reaction Ru(Cp)* + O* → Ru(cyclo[CCHCHCHCH])* + OH* on Ru(10-11)
functional: harmonic transition-state theory on RPBE//rev-vdW-DF2
log10 of the forward rate constant in s⁻¹ at 200 °C, per site at unit coverages: -6.9
log10 of the forward rate constant in s⁻¹ at 300 °C, per site at unit coverages: -3.6
log10 of the forward rate constant in s⁻¹ at 400 °C, per site at unit coverages: -1.2
log10 of the site-normalized backward rate constant in s⁻¹ at unit coverages, 300 °C: 6.4

(CH3)3CNH* → (CH3)3CN* + H* on Mo(110)
functional: harmonic transition-state theory on optB88-vdW//rev-vdW-DF2
remark: the same calculation in rev-vdW-DF2 missed its lab check on barriers
log10 of the forward rate constant in s⁻¹ at 200 °C: 11.1
log10 of the forward rate constant in s⁻¹ at 300 °C: 11.5
log10 of the forward rate constant in s⁻¹ at 400 °C: 11.8
log10 of the site-normalized backward rate constant in s⁻¹ at unit coverages, 300 °C: 0.3